Calculated properties

Q: What does r2SCAN give for WV2O5N (Cmm2) (close pair)?
A: The electronic DOS in a window of about ±0.4 eV centered on the Fermi energy is 0.363 states/eV per atom, the spin polarisation near the Fermi level is 99.26 %, the total magnetic moment per cell is 6 μB, the largest atomic spin magnetic moment is 1.375 μB and the E_int of the pair (< 0 for attraction) is 0.157 eV.

Q: What does SG4 give for ordered AgNbSe2.5S0.5 (Amm2, orthorhombic) (remark: doubtful: it includes the strain energy of another functional's geometry)?
A: The formation energy is -0.6 eV per atom.

Q: What does HSE06 give for the (11-20) surface plane of RbCoBiCl6 (P312, trigonal) (t_film = 13.4 Å)?
A: The mean NN distance is 2.515 Å, the slab thickness between the outermost nuclei is 12.92 Å and the shortest nearest-neighbor distance is 2.208 Å.

Q: What does rev-vdW-DF2 give for a 2D slab of ordered Hf0.25Zr0.5Ti0.25Te2 (P2/m, monoclinic) (1-layer-thick film) (remark: doubtful)?
A: The electronic DOS in a window of about ±0.2 eV centered on the Fermi energy is 0.269 states/eV per atom.